Calculated properties

When a sodium dopant on a lead site (next to 1 S and 5 Te) in Pb$_{6}$STe$_{5}$ (P$\bar{1}$) (1 in 12) is calculated with HSE06 hybrid DFT, the calculated largest spacing between adjacent energy levels near the Fermi level is 1.070 eV and the calculated occupied-unoccupied gap is 0.000 eV.
When Ba4SSe3 (R-3m) is calculated with DD-PBE0, the calculated largest spacing between adjacent energy levels near the Fermi level is 3.321 eV and the calculated occupied-unoccupied gap is 3.321 eV.